Relaxed structures from a DFT study of interstitial O near the interface of SiO2 on the polar faces of 4H-SiC

They can include metastable forms and reference structures, such as a clean host or a free molecule. Learned potentials proposed many of the starting structures, and made any amorphous part.

A periodic cell (C91H8O64Si120, charge +1, net moment 1 μB), relaxed in HSE06:
283
Lattice="11.0972 0 0 -0.4268 11.089 0 -0.8096 0.6209 25.9901" pbc="T T T"
C 4.93 1.664 0.642
C 3.168 7.615 0.646
C 7.967 1.054 0.735
C 3.991 4.67 0.733
C 0.948 5.281 0.746
C 6.181 6.84 0.676
C 8.289 9.039 0.708
C 10.861 0.116 0.78
C 1.885 2.381 0.781
C 10.014 3.046 0.804
C 7.021 3.901 0.786
C 9.217 6.042 0.779
C 0.2 8.298 0.815
C 5.314 9.82 0.778
C 2.332 10.569 0.768
Si 3.611 2.882 1.303
Si 2.722 5.921 1.344
Si 4.89 8.086 1.329
Si 7.038 10.335 1.28
Si 1.466 0.66 1.398
Si 6.592 2.183 1.359
Si 0.596 3.558 1.422
Si 8.736 4.304 1.404
Si 5.748 5.147 1.355
Si 7.86 7.347 1.36
Si 1.916 8.839 1.362
Si 9.988 9.515 1.397
Si 4.045 11.056 1.363
Si 9.633 1.359 1.515
Si -0.216 6.638 1.493
C 6.595 2.159 3.242
C 3.617 2.901 3.205
C 5.729 5.122 3.232
C 2.726 5.872 3.222
C 7.882 7.321 3.232
C 4.884 8.073 3.213
C 1.908 8.816 3.245
C 7.039 10.318 3.194
C 4.041 11.046 3.242
C 1.473 0.675 3.273
C 9.604 1.393 3.343
C 0.619 3.616 3.284
C 8.736 4.364 3.267
C -0.223 6.583 3.314
C 10.005 9.528 3.27
Si 6.593 8.581 3.843
Si 6.174 0.436 3.872
Si 3.187 1.178 3.883
Si 0.212 1.896 3.94
Si 8.298 2.636 3.902
Si 5.312 3.389 3.869
Si 2.336 4.128 3.866
Si 10.442 4.846 3.913
Si 7.442 5.6 3.877
Si 4.453 6.357 3.865
Si 1.489 7.105 3.912
Si 9.576 7.823 3.913
Si 3.614 9.317 3.874
Si 0.622 10.038 3.898
Si 8.726 10.757 3.913
C 4.456 6.351 5.748
C 6.592 8.57 5.735
C 6.172 0.421 5.757
C 3.186 1.173 5.772
C 0.202 1.901 5.804
C 8.298 2.637 5.774
C 5.315 3.385 5.757
C 2.343 4.128 5.757
C 10.443 4.856 5.78
C 7.446 5.602 5.755
C 1.486 7.088 5.78
C 9.582 7.814 5.78
C 3.61 9.308 5.762
C 0.622 10.036 5.783
C 8.725 10.758 5.784
Si 1.483 0.673 6.418
Si 9.579 1.399 6.396
Si 6.588 2.14 6.389
Si 3.615 2.893 6.404
Si 0.639 3.631 6.398
Si 8.728 4.365 6.386
Si 5.733 5.115 6.376
Si 2.762 5.851 6.404
Si -0.221 6.585 6.392
Si 7.863 7.333 6.376
Si 4.888 8.075 6.385
Si 1.909 8.811 6.409
Si 10.011 9.539 6.413
Si 7.016 10.282 6.405
Si 4.041 11.029 6.402
C 5.728 5.116 8.248
C 7.861 7.337 8.242
C 1.48 0.673 8.296
C 9.576 1.393 8.259
C 6.583 2.128 8.262
C 3.616 2.887 8.29
C 0.643 3.631 8.263
C 8.73 4.36 8.253
C 2.76 5.847 8.287
C -0.215 6.586 8.254
C 4.889 8.07 8.268
C 1.909 8.805 8.286
C 10.012 9.539 8.286
C 7.015 10.283 8.289
C 4.037 11.023 8.289
Si 6.991 3.859 8.843
Si 9.16 6.118 8.834
Si 7.875 0.92 8.924
Si 4.886 1.653 8.947
Si 1.911 2.404 8.93
Si 10.038 3.107 8.854
Si 4.036 4.611 8.923
Si 1.051 5.35 8.917
Si 6.164 6.835 8.898
Si 3.191 7.574 8.921
Si 0.199 8.306 8.91
Si 8.297 9.05 8.911
Si 5.31 9.788 8.931
Si 2.334 10.529 8.924
Si -0.664 11.27 8.916
C 10.048 3.092 10.705
C 6.982 3.847 10.686
C 9.16 6.121 10.674
C 7.878 0.923 10.826
C 1.908 2.41 10.823
C 4.041 4.609 10.817
C 1.05 5.343 10.813
C 6.165 6.831 10.787
C 3.196 7.574 10.813
C 0.194 8.296 10.791
C 8.295 9.045 10.797
C 5.31 9.785 10.827
C 2.329 10.527 10.804
C -0.669 11.275 10.799
C 4.883 1.648 10.864
Si 8.73 4.354 11.094
Si 1.472 0.676 11.408
Si 0.599 3.619 11.446
Si 5.772 5.093 11.392
Si 2.767 5.849 11.435
Si -0.259 6.561 11.398
Si 7.882 7.299 11.393
Si 1.898 8.801 11.418
Si 10.013 9.543 11.399
Si 7.021 10.28 11.444
Si 9.586 1.425 11.458
Si 6.606 2.164 11.455
Si 3.604 2.897 11.491
Si 4.901 8.062 11.468
Si 4.022 10.997 11.485
C 8.737 4.334 12.814
C 1.475 0.674 13.259
C 5.818 5.079 13.268
C 2.788 5.862 13.319
C -0.286 6.528 13.293
C 7.901 7.265 13.283
C 1.878 8.793 13.287
C 10.015 9.554 13.263
C 7.02 10.276 13.326
C 9.581 1.449 13.427
C 6.619 2.176 13.383
C 3.585 2.913 13.435
C 0.56 3.618 13.38
C 4.918 8.053 13.404
C 4.018 10.976 13.403
Si 10.196 4.786 13.836
Si 7.639 5.432 13.793
Si 9.596 7.81 13.848
Si 8.356 2.878 13.874
Si 4.55 6.294 13.912
Si 1.424 7.064 13.878
Si 0.617 10.041 13.877
Si 8.729 10.77 13.931
Si 6.17 0.425 13.962
Si 3.158 1.144 13.957
Si 0.225 1.87 13.984
Si 5.343 3.412 13.957
Si 2.253 4.191 13.968
Si 6.663 8.522 13.961
Si 3.552 9.209 14.038
C 8.725 4.402 15.129
H 1.274 7.131 15.324
O 4.758 6.155 15.542
O 9.539 7.94 15.477
O 0.669 10.207 15.518
O 6.073 0.427 15.575
O 2.945 1.027 15.585
O 0.423 1.652 15.642
O 5.477 3.625 15.588
O 2.008 4.498 15.556
O 6.99 8.555 15.589
O 8.733 10.506 15.559
O 3.314 8.92 15.652
Si 8.484 8.997 16.127
Si 1.522 0.537 16.209
H 8.713 4.442 16.214
Si 5.136 4.907 16.515
Si 2.345 5.124 17.001
Si 6.214 0.73 17.139
H 10.378 1.738 17.056
O 2.389 6.736 17.089
Si 3.048 8.226 17.111
O 7.436 1.759 17.334
O 3.815 4.576 17.387
O 4.878 1.446 17.716
O 6.219 5.263 17.652
O 8.735 8.94 17.697
O 4.501 8.168 17.805
O 1.2 11.47 17.808
O 10.004 1.527 17.921
O 6.046 10.388 17.858
O 1.332 4.431 18.048
O 2.055 9.079 18.062
Si 8.607 2.157 18.368
O 8.713 3.78 18.467
Si 5.548 9.057 18.639
O 8.912 6.478 18.716
Si 8.365 7.987 18.942
Si 1.455 10.303 18.93
Si 4.489 2.205 19.091
O 2.909 2.533 19.135
O 6.755 8.069 19.053
Si 5.831 5.03 19.246
O 5.37 3.496 19.408
Si 1.764 3.627 19.386
Si 8.666 5.057 19.461
H 4.824 5.962 19.739
O 0.049 10.007 19.659
O 8.195 1.504 19.793
O 4.842 9.564 19.988
O 0.463 2.946 20.063
O 7.192 5.17 20.117
O 2.482 10.639 20.162
O 4.893 1.179 20.264
O 9.029 8.59 20.274
O 2.324 4.757 20.414
O 9.768 4.832 20.619
Si 4.032 10.773 20.656
Si 10.073 9.689 20.817
Si -0.485 3.587 21.217
Si 8.695 1.189 21.284
O 9.238 10.98 21.317
O 1.005 6.76 21.575
O 9.597 2.462 21.761
Si 1.707 5.317 21.781
O -0.262 9.031 22.098
O 7.365 0.973 22.214
O 4.52 10.71 22.206
O 0.56 4.256 22.303
Si 0.231 7.629 22.692
O 2.944 5.556 22.78
Si 5.64 11.531 23.05
O 10.033 6.76 23.2
O 5.259 1.535 23.896
O 1.249 7.814 23.948
Si 3.864 5.225 24.029
O 4.184 3.687 24.103
O 8.884 4.46 24.134
O 5.288 6.014 24.107
O 9.791 2.039 24.349
O 3.986 8.158 24.285
O 6.758 8.241 24.311
O 6.187 10.627 24.265
O 2.657 1.564 24.373
O 2.374 10.058 24.372
O 8.742 10.386 24.363
O 0.026 11.249 24.356
Si 9.629 5.874 24.461
Si 4.095 2.227 24.734
Si 5.386 7.495 24.782
Si 2.47 8.491 24.761
Si 7.345 9.689 24.837
Si 1.529 11.302 24.912
Si 9.663 11.633 24.906
Si 8.816 3.113 25.07
O 2.955 5.577 25.336
O 7.463 2.146 25.354
O -0.083 5.779 25.36
O 8.608 6.761 25.385
H 1.014 3.016 25.676
H 6.231 4.525 25.682
H -0.64 8.861 25.711
H 4.482 10.455 25.675

A periodic cell (C91H8O63Si120), relaxed in r2SCAN:
282
Lattice="11.0972 0 0 -0.4268 11.089 0 -0.8096 0.6209 25.9901" pbc="T T T"
C 4.891 1.673 0.595
C 6.123 6.836 0.617
C 7.926 1.05 0.719
C 6.995 3.904 0.741
C 3.959 4.67 0.697
C 0.933 5.31 0.747
C 3.136 7.626 0.654
C 8.241 9.026 0.681
C 2.287 10.571 0.743
C 10.815 0.113 0.753
C 1.843 2.385 0.752
C 9.982 3.056 0.776
C 9.157 6.075 0.776
C 0.155 8.297 0.795
C 5.273 9.82 0.755
Si 7.002 10.326 1.247
Si 6.558 2.191 1.315
Si 3.571 2.889 1.259
Si 5.707 5.139 1.286
Si 2.677 5.894 1.288
Si 7.815 7.314 1.307
Si 4.852 8.079 1.3
Si 1.866 8.832 1.341
Si 4.006 11.06 1.324
Si 1.423 0.665 1.367
Si 0.57 3.586 1.382
Si 8.704 4.327 1.359
Si -0.264 6.596 1.428
Si 9.948 9.501 1.365
Si 9.598 1.37 1.483
C 1.436 0.677 3.25
C 6.561 2.163 3.21
C 3.583 2.904 3.175
C 8.702 4.367 3.239
C 5.693 5.122 3.188
C 2.696 5.871 3.194
C 7.838 7.322 3.202
C 4.855 8.075 3.193
C 1.871 8.819 3.23
C 9.967 9.528 3.248
C 7.004 10.32 3.172
C 4.007 11.051 3.214
C 9.571 1.396 3.318
C 0.586 3.617 3.261
C -0.259 6.584 3.283
Si 6.143 0.44 3.84
Si 5.279 3.395 3.834
Si 2.302 4.135 3.837
Si 7.406 5.603 3.841
Si 4.418 6.355 3.828
Si 6.564 8.578 3.817
Si 3.581 9.317 3.844
Si 3.154 1.182 3.853
Si 0.179 1.903 3.913
Si 8.267 2.643 3.871
Si 10.411 4.854 3.882
Si 1.45 7.097 3.876
Si 9.543 7.812 3.874
Si 0.586 10.038 3.873
Si 8.695 10.759 3.885
C 6.146 0.428 5.738
C 5.288 3.391 5.736
C 2.316 4.133 5.741
C 7.418 5.606 5.735
C 4.431 6.355 5.729
C 6.566 8.575 5.722
C 3.585 9.313 5.745
C 3.159 1.178 5.755
C 0.176 1.906 5.789
C 8.272 2.643 5.756
C 10.417 4.86 5.763
C 1.46 7.091 5.761
C 9.555 7.817 5.76
C 0.595 10.041 5.769
C 8.699 10.765 5.768
Si 1.457 0.678 6.4
Si 9.554 1.405 6.378
Si 6.562 2.147 6.369
Si 3.59 2.9 6.384
Si 0.613 3.638 6.38
Si 8.703 4.371 6.365
Si 5.707 5.121 6.356
Si 2.736 5.857 6.382
Si -0.247 6.59 6.372
Si 7.839 7.337 6.356
Si 4.863 8.079 6.365
Si 1.883 8.814 6.388
Si 9.984 9.542 6.392
Si 6.991 10.288 6.384
Si 4.015 11.034 6.382
C 8.712 4.368 8.244
C 5.709 5.122 8.241
C -0.234 6.593 8.248
C 7.843 7.343 8.233
C 1.461 0.682 8.29
C 9.558 1.403 8.252
C 6.564 2.138 8.254
C 3.596 2.896 8.283
C 0.624 3.64 8.258
C 2.741 5.854 8.28
C 4.869 8.077 8.261
C 1.89 8.812 8.279
C 9.993 9.547 8.277
C 6.996 10.291 8.279
C 4.018 11.032 8.281
Si 6.976 3.869 8.836
Si 9.143 6.125 8.828
Si 7.857 0.929 8.912
Si 4.867 1.662 8.936
Si 1.892 2.413 8.924
Si 10.02 3.117 8.85
Si 4.017 4.62 8.916
Si 1.034 5.358 8.911
Si 6.146 6.843 8.887
Si 3.172 7.58 8.915
Si 0.181 8.314 8.901
Si 8.279 9.057 8.9
Si 5.293 9.796 8.919
Si 2.316 10.536 8.917
Si -0.682 11.278 8.907
C 10.038 3.106 10.712
C 6.974 3.86 10.688
C 9.149 6.13 10.677
C 7.867 0.933 10.825
C 1.896 2.421 10.831
C 4.027 4.621 10.823
C 1.04 5.355 10.821
C 6.154 6.842 10.786
C 3.182 7.581 10.821
C 0.183 8.308 10.793
C 8.285 9.056 10.797
C 5.299 9.796 10.826
C 2.318 10.537 10.807
C -0.679 11.286 10.801
C 4.87 1.661 10.866
Si 8.72 4.365 11.108
Si 1.462 0.687 11.414
Si 5.76 5.104 11.392
Si -0.269 6.573 11.401
Si 7.87 7.311 11.393
Si 1.887 8.812 11.424
Si 10.003 9.554 11.402
Si 7.012 10.29 11.443
Si 9.576 1.436 11.457
Si 6.596 2.175 11.453
Si 3.592 2.912 11.499
Si 0.592 3.633 11.459
Si 2.755 5.857 11.455
Si 4.891 8.073 11.467
Si 4.014 11.01 11.484
C 8.733 4.349 12.833
C 1.472 0.688 13.272
C 5.81 5.091 13.273
C -0.291 6.544 13.304
C 7.894 7.282 13.291
C 1.874 8.808 13.301
C 10.012 9.569 13.273
C 7.019 10.288 13.331
C 9.579 1.463 13.44
C 6.614 2.188 13.386
C 0.56 3.636 13.414
C 2.78 5.872 13.359
C 4.915 8.067 13.411
C 4.02 10.993 13.411
C 3.58 2.93 13.46
Si 7.63 5.449 13.807
Si 8.35 2.89 13.891
Si 10.19 4.804 13.86
Si 4.552 6.311 13.929
Si 1.416 7.082 13.902
Si 9.591 7.825 13.855
Si 0.614 10.055 13.895
Si 8.726 10.787 13.941
Si 6.174 0.439 13.969
Si 3.161 1.158 13.968
Si 0.223 1.884 14.002
Si 5.343 3.424 13.968
Si 2.249 4.205 14.033
Si 6.659 8.538 13.973
Si 3.554 9.228 14.041
C 8.713 4.418 15.159
H 1.257 7.153 15.35
O 9.537 7.953 15.487
O 0.672 10.222 15.543
O 6.113 0.442 15.588
O 2.961 1.039 15.601
O 5.51 3.638 15.601
O 2.022 4.49 15.648
O 4.804 6.181 15.559
O 6.988 8.574 15.608
O 8.733 10.527 15.575
O 0.434 1.67 15.664
O 3.334 8.959 15.662
Si 8.488 9.014 16.144
Si 1.537 0.554 16.232
H 8.694 4.457 16.245
Si 5.205 4.933 16.529
H 10.43 1.748 17.1
Si 2.415 5.149 17.08
O 2.45 6.765 17.096
Si 3.095 8.259 17.122
Si 6.276 0.745 17.152
O 7.494 1.785 17.358
O 3.898 4.605 17.423
O 6.313 5.288 17.649
O 4.929 1.451 17.722
O 8.77 8.956 17.71
O 4.56 8.188 17.793
O 1.237 11.507 17.832
O 6.122 10.4 17.872
O 10.061 1.517 17.965
O 2.111 9.114 18.084
O 1.49 4.558 18.266
Si 8.665 2.155 18.415
O 8.803 3.779 18.536
Si 5.606 9.065 18.645
O 9.002 6.492 18.741
Si 8.417 7.994 18.957
Si 1.502 10.34 18.953
Si 4.595 2.218 19.111
O 6.801 8.055 19.054
O 3.024 2.577 19.2
Si 5.944 5.041 19.251
O 5.515 3.493 19.393
Si 8.778 5.074 19.515
Si 1.927 3.689 19.574
H 4.912 5.95 19.741
O 0.093 10.031 19.673
O 8.237 1.471 19.82
O 4.883 9.563 19.989
O 7.289 5.203 20.143
O 0.598 2.993 20.178
O 2.539 10.691 20.171
O 5.011 1.178 20.268
O 9.057 8.622 20.287
O 2.544 4.674 20.73
O 9.888 4.874 20.673
Si 4.095 10.787 20.668
Si -0.969 9.693 20.845
Si 8.748 1.194 21.324
Si -0.393 3.618 21.312
O 9.31 10.99 21.371
O 9.64 2.49 21.754
O 1.224 6.688 21.794
Si 1.896 5.234 22.12
O -0.178 8.966 22.063
O 7.408 0.989 22.246
O 4.56 10.719 22.219
O 0.615 4.223 22.467
Si 0.253 7.576 22.747
Si 5.654 11.58 23.072
O 10.017 6.727 23.154
O 5.235 1.621 23.833
Si 3.604 5.247 23.891
O 4.004 3.71 24.01
O 5.071 6.03 23.96
O 8.835 4.461 24.089
O 1.145 7.828 24.075
O 3.9 8.193 24.242
O 6.647 8.261 24.234
O 2.614 1.553 24.326
O 9.743 2.031 24.314
O 2.32 10.069 24.34
O 8.693 10.367 24.324
O 6.155 10.684 24.308
O -0.028 11.245 24.32
Si 9.595 5.877 24.458
Si 4.034 2.259 24.682
Si 5.287 7.478 24.712
Si 2.412 8.518 24.797
Si 7.291 9.671 24.817
Si 1.474 11.307 24.889
Si 9.607 11.623 24.88
Si 8.781 3.126 25.039
O 7.426 2.15 25.314
O 2.805 5.604 25.278
O -0.113 5.674 25.306
O 8.543 6.784 25.314
H 0.967 3.025 25.646
H 6.197 4.524 25.633
H -0.672 8.869 25.69
H 4.439 10.45 25.652
